When fourfold vacancy beside La in HfO2 at Δμ(O) = −4.15 eV is calculated with VASP (HSE06 single points, Freysoldt) (remark: Fermi level 2 eV below the conduction edge), the defect formation energy is 3.46 eV.